{"compound": "interstitial H in amorphous Sn-Zn-O with an Sn/Zn atomic ratio of 1/2", "method": "HISS", "remark": "a learned potential made the glass; not checked against measurements; some of its traps are shallow in r2SCAN, and may ionise in a larger cell", "standard deviation over sites of the transition level (+1/-1) [eV]": 0.25, "standard deviation over sites of the transition level (+1/-1, after any downhill hop at each charge) [eV]": 0.23, "standard deviation over sites of the transition level (+1/-1, counting only the hydride at -1) [eV]": 0.27}
{"compound": "H interstitial in 1:1:1 (In:Sn:Zn) amorphous In-Sn-Zn oxide", "method": "HISS", "remark": "a learned potential made the glass; not checked against measurements; some of its traps are shallow in r2SCAN, and may ionise in a larger cell", "standard deviation over sites of the transition level (+1/-1) [eV]": 0.26, "standard deviation over sites of the transition level (+1/-1, after any downhill hop at each charge) [eV]": 0.30}
{"compound": "interstitial H in amorphous In-Zn-O with an In/Zn atomic ratio of 1/5", "method": "HSE06", "remark": "a learned potential made the glass; not checked against measurements; the RPA puts such levels lower in energy; some of its traps are shallow in r2SCAN, and may ionise in a larger cell", "standard deviation over sites of the transition level (+1/-1) [eV]": 0.19, "standard deviation over sites of the transition level (+1/-1, after any downhill hop at each charge) [eV]": 0.23}
{"compound": "vacant O site in amorphous In–W oxide (In:W = 14:1)", "method": "DD-PBE0", "remark": "a learned potential made the glass; not checked against measurements; single trapped electrons weren't searched, and may be lower in hybrids; some of its traps are shallow in r2SCAN, and may ionise in a larger cell; leaves out sites that trap nothing; at some sites another trap is over 1 eV lower", "standard deviation over sites of the transition level (+2/0) [eV]": 0.58, "standard deviation over sites of the transition level (+2/0, after any downhill hop at each charge) [eV]": 0.49, "standard deviation over sites of the transition level (+2/0, with both charges kept at one site) [eV]": 0.29}
{"compound": "interstitial H in amorphous In-Al-Zn oxide (In:Al:Zn = 3:1:2)", "method": "HISS", "remark": "a learned potential made the glass; not checked against measurements", "standard deviation over sites of the transition level (+1/-1, counting only the hydride at -1) [eV]": 0.24}
{"compound": "H interstitial in 3:1:2 (In:Si:Zn) amorphous In-Si-Zn oxide", "method": "DD-PBE0", "remark": "a learned potential made the glass; not checked against measurements", "standard deviation over sites of the transition level (+1/-1, counting only the hydride at -1) [eV]": 0.29}